First-principles data

crystal; space group; system; method; electron work function [eV]
tetragonal ReTaHf(0 0 1) surface; P4/nmm, No. 129; -; r²SCAN; 3.94
Cu3TiSe4; P-43m; (100) surface; r²SCAN; 5.13
orthorhombic IrNd2(0 1 0) surface; Pnma, No. 62; -; r²SCAN; 2.73
tetragonal InGd(2 1 0) surface; P4/mmm, No. 123; -; r²SCAN; 3.49
tetragonal Ni2Hf(1 1 0) surface; I4/mmm, No. 139; NSP calculation; r²SCAN; 4.07
orthorhombic Ga2PdHf(1 0 3) surface; Pnma, No. 62; -; r²SCAN; 4.22
hexagonal Cu3PdLi3(11-20) surface; P63/m, No. 176; -; r²SCAN; 3.18
orthorhombic TlMgBa3(1 2 0) surface; Pmc21, No. 26; -; r2SCAN+rVV10; 2.73
Sc2PdAl; Fm-3m; (110) surface; r²SCAN; 3.87
ThPt2Si2; P4/nmm; (100) surface; r²SCAN; 4.09
hexagonal Ta5Si3B(10-10) surface; P63/mcm, No. 193; -; r²SCAN; 4.69
orthorhombic MoHfN2(1 0 3) surface; Pnma, No. 62; -; r²SCAN; 3.84
Ca3PtN; Pnma; (001) surface; r²SCAN; 2.57
Pt3Sb; I4/mmm; (103) surface; r²SCAN; 4.63
rhombohedral Pt4Lu3(4-3-11) surface; R-3, No. 148; -; r2SCAN+rVV10; 3.88
Ca2BiF2; I4/mmm; (101) surface; r²SCAN; 3.74
orthorhombic TaThB4(1 3 1) surface; Cmmm, No. 65; -; r2SCAN+rVV10; 3.71
tetragonal Bi3PbIn4(1 1 4) surface; I4/mcm, No. 140; -; r2SCAN+rVV10; 4.17
cubic CuRh2Ti(3 3 1) surface; Fm-3m, No. 225; -; r2SCAN+rVV10; 4.47
tetragonal AlAgSc2(1 0 2) surface; P4/mmm, No. 123; -; r²SCAN; 3.76
hexagonal Co4LaB(11-20) surface; P6/mmm, No. 191; -; r²SCAN; 3.67
Ca2Pd3Cu; R-3m; (01-15) surface; r²SCAN; 3.37
Sc5Ge4; Pnma; (010) surface; r²SCAN; 4.88
tetragonal Ga2Y4O(1 0 1) surface; I4/mmm, No. 139; -; r²SCAN; 2.60